First-principles data

Task: estimate the r²SCAN+rVV10 result for barium manganese niobate (P-3m1).
Answer: calculated largest spacing between adjacent energy levels near the Fermi level 0.985 eV and calculated E$_{LUMO}$ − E$_{HOMO}$ 0.985 eV

Task: estimate the HSE result for Ge substituting for Sn in La4SnSb2 (I-42d) (1 in 4).
Answer: near-Fermi-level density of states (DOS, window half-width ≈ 0.4 eV) 0.765 states/eV per atom

Task: estimate the PET-OMAD-S (machine-learned potential) result for a substitutional Ga impurity at the Zn site (6-fold site) in intermetallic Nb$_{6}$Zn$_{7}$ (R-3m) (substitution level 1/28).
Answer: substitutional energy -0.48 eV

Q: What does r²SCAN give for a (100) slab of intermetallic SrTiIr (P4/nmm) (10.7 Å thick layer)?
A: The electron work function is 3.11 eV.

Q: What does DFT-LDA give for a (100) film of H$_{2}$INa$_{3}$ (roughly 9 angstroms thick, using the ordered phase's crystallographic axes)?
A: The VBM depth below vacuum is 5.05 eV.

Q: What does DD-r²SCANH give for a substitutional Hf impurity at the vanadium site in CoVO$_{4}$ (cobalt vanadium oxide) (C2/m) (substitution level 1/6)?
A: The calculated largest spacing between adjacent energy levels near the Fermi level is 1.900 eV, the calculated E$_{LUMO}$ − E$_{HOMO}$ is 1.900 eV, the cell spin magnetic moment is 1 μ_B and the largest single-site spin moment (m$_{max}$) is 0.854 μ_B.

Q: What does r²SCAN give for intermetallic Ti$_{3}$Co$_{2}$Au$_{3}$ (P-62m)?
A: The cell volume per atom is 14.9 Å³ per atom.

Task: estimate the r²SCAN result for a (100) slab of ZrMn$_{2}$B$_{2}$ (zirconium manganese boride) (I4/mmm) (6.7 Å thick layer).
Answer: magnetization M 0.94 μB/atom

Q: What does GGA-PBEsol give for a (110) film of Ba2Zn (about 12 Å thick, with Sr for the outermost Ba)?
A: The near-Fermi-level density of states (DOS, window half-width ≈ 0.2 eV) is 0.945 states/eV per atom.

Q: What does BEEF-vdW give for a substitutional Ag impurity at the Pt site in Ru$_{3}$PtPd$_{2}$Si$_{3}$ (ruthenium platinum palladium silicide) (Pm) (substitution level 1/4) (remark: doubtful: it includes the strain energy of another functional's geometry)?
A: The substitutional energy is 1.76 eV.

Q: What does r²SCAN give for a (010) slab of intermetallic RhPd$_{5}$ (Cmmm) (17.4 Å thick layer)?
A: The avg. NN distance r$_{NN}$ is 2.724 Å, the separation of the film's two opposite outermost atomic planes is 15.47 Å and the shortest interatomic distance d$_{min}$ is 2.712 Å.

Q: What does HSE12 give for a (110) slab of intermetallic HfAuIn (I4/mmm) (9.5 Å thick layer)?
A: The calculated E$_{gap}$ is 0.00 eV.

Task: estimate the r²SCAN+D3(BJ)-ATM result for Mg$_{5}$VO$_{6}$ (magnesium vanadium oxide) (C2/m) (remark: doubtful: it includes the strain energy of another functional's geometry).
Answer: ΔE$_{f}$ -2.88 eV atom⁻¹

Q: What does r²SCAN+SOC give for the (111) Br6Rb2W surface (Fm-3m) (slab thickness = 17.9 Å) (remark: doubtful: it includes the strain energy of another functional's geometry)?
A: The E$_{surf}$ is 0.09 J/m2.

Task: estimate the r²SCAN result for a substitutional B impurity at the C site in Ti$_{3}$PtC$_{2}$ (titanium platinum carbide) (P6$_{3}$/mmc) (substitution level 1/16).
Answer: lattice parameter along the a axis 3.052 Å, unit-cell edge length c 18.14 Å, average nearest-neighbor distance at the 6-coordinate dopant site 2.175 Å and change in average atomic volume 0.502 %

Q: What does r²SCAN give for S substituting for Ni (site 1 of 2) in BaNi4O8 (R-3m) (1 in 8)?
A: The near-Fermi-level density of states (DOS, window half-width ≈ 0.4 eV) is 0.365 states/eV per atom, the spin polarization around the Fermi energy is 62.70 %, the cell spin magnetic moment is 5.981 μ_B and the largest single-site spin moment (m$_{max}$) is 1.505 μ_B.